DFT results

When intact adsorbed CO on amorphous Al<sub>2</sub>O<sub>3</sub> with a surface fluorine density of 7.2 nm⁻² (coverage = 0.90/nm2) is calculated with r2SCAN on r2SCAN+rVV10 geometries (remark: one small patch, and a learned potential made the glass; the surface is metastable, as it has a lower form), the E<sub>vac</sub>(with adsorbate) − E<sub>vac</sub>(without adsorbate) is -0.43 eV.
We ran r2SCAN on r2SCAN+rVV10 geometries on the adsorbed product of the step Si-O-H* + HfCl4 → Si-O-HfCl3* + HCl (earlier: SiCl4 binds at O-H and loses Cl as HCl, then H2O replaces the grafted group's Cl with OH, releasing HCl (three times)) on (101) surface of α-cristobalite SiO<sub>2</sub> with a single-silanol density of 4.9 nm⁻² (coverage = 0.61/nm2) (remark: the product may have lower forms) and found that its E<sub>vac</sub>(with adsorbate) − E<sub>vac</sub>(without adsorbate) is 0.37 eV.
We ran r2SCAN on r2SCAN+rVV10 geometries on intact adsorbed Hf(NMe2)4 on amorphous HfO2 with 6.7 OH per nm² (coverage 0.84 per nm²) (remark: one small patch, and a learned potential made the glass; at best metastable, as a reacted form is lower; a bond of the surface opens) and found that its E<sub>vac</sub>(with adsorbate) − E<sub>vac</sub>(without adsorbate) is -0.16 eV.
We ran r2SCAN on r2SCAN+rVV10 geometries on intact adsorbed BF3 on NH<sub>2</sub>/NH-terminated a-Si<sub>3</sub>N<sub>4</sub> (4.3 NH<sub>2</sub> nm⁻², 4.3 NH nm⁻²) (coverage = 0.86/nm2) (remark: one small patch, and a learned potential made the glass; the surface is metastable, as it has a lower form) and found that its E<sub>vac</sub>(with adsorbate) − E<sub>vac</sub>(without adsorbate) is 0.91 eV.
We ran r2SCAN on r2SCAN+rVV10 geometries on reacted Pt(MeCp)Me3 (split into C8H13Pt (on Si) and CH3 (on Si)) on clean (100) surface of silicon with p(2×2) ordering of buckled dimers (coverage = 0.85/nm2) (remark: other products may be lower) and found that its E<sub>vac</sub>(with adsorbate) − E<sub>vac</sub>(without adsorbate) is -0.95 eV.
When reacted HBr (split into Br (on Zn) and H (on O)) on clean amorphous InGaZnO<sub>4</sub> surface (coverage = 0.86/nm2) is calculated with r2SCAN on r2SCAN+rVV10 geometries (remark: one small patch, and a learned potential made the glass; other products may be lower), the E<sub>vac</sub>(with adsorbate) − E<sub>vac</sub>(without adsorbate) is -0.12 eV.